We ran r²SCAN+rVV10 on a surface O atom (bonded to 2 La, and to Hf of the adsorbate; accepting an H bond from O; 0.1 Å above the adsorbate-free surface's top heavy atom) beside the adsorbed product of the step O-H* + O-Hf(C5H5)(NMe2)2* → (O)2Hf(C5H5)(NMe2)* + HNMe2 (earlier: HfCp(NMe2)3 binds at O-H and loses NMe2 as HNMe2) on hydroxylated hexagonal La2O3(0001) (10.0 OH/nm²) (adsorbed at a surface density of 0.83 × 10¹⁴ per cm²) (remark: one of several forms of this termination; the surface is metastable, as it has a lower form; the product may have lower forms) and found that its distance from O to its nearest bonded La neighbour is 2.57 angstrom, its length of the longest oxygen–lanthanum bond is 2.58 angstrom, its interatomic distance of the O-Hf bond (substrate to adsorbate) is 1.90 angstrom and its H···acceptor distance of the hydrogen bond accepted from O is 2.18 angstrom.